Calculated properties

crystal  space group  method  result
ScRuZn  Imma  r²SCAN  Sc local moment -0.03 μ_B; Ru local moment 0.46 μ_B
CsSrNpCl6  P-31c  r2SCAN+rVV10  Np local moment 3.68 μ_B